Compound	Case	Theory	Remark	Result
Si(100)(2×1)-F, one F atop each dimer atom	etch step (*Si)2SiF2 + Cl(g) → (*Si)SiClF2 + *Si• (Cl• breaking the Si-Si back bond; once the site has reacted with 1 F2), surface unit cell of 1.18 nm²	r2SCAN+rVV10	the path was followed in a higher electronic state; without the halogen atom's spin-orbit coupling	ΔZPE of reaction (separated reactants → product) 0.03 eV
Ge(100)-(2×1), with one I on each dimer atom	etch step (*Ge)2(*GeI)GeI + F2(g) → (*Ge)2GeIF + *GeIF (F2 breaking the Ge-Ge dimer bond), 1.28 nm² cell	r2SCAN+rVV10	-	ΔZPE of reaction, from isolated reactants to product 0.03 eV
amorphous SiO2 with 4.1 OH per nm²	etch step (*O)2SiF2 + HCl(g) + NH3(g) → (*O)SiClF2 + *OH + NH3(g) (HCl breaking the Si-O back bond, with NH3 as the proton's relay; once the site has reacted with 1 HF), at the Si that starts bonded to F at 1.57, F at 1.58, O at 1.60 and O at 1.61 Å, whose 1.61 Å bond breaks, 1.45 nm² cell	r2SCAN+rVV10	one patch of a glass that a learned potential made; one site of one small amorphous model; the surface is metastable, as it has a lower form	ZPE contribution to the overall reaction energy (reactants and products both separated) 0.12 eV
Si0.5Ge0.5(100)(2×1) with two H per dimer (one on each atom)	etch step (*Ge)(*Si)GeH2 + H(g) → (*Si)GeH3 + *Ge• (H• breaking the Ge-Ge back bond; once the site has reacted with 1 H2), at a site with one Ge that starts bonded to H at 1.53, H at 1.54, Si at 2.39 and Ge at 2.43 Å, whose 2.43 Å bond breaks, 1.22 nm² cell	r2SCAN+rVV10	one random arrangement of the alloy	ΔZPE of reaction, from isolated reactants to product 0.19 eV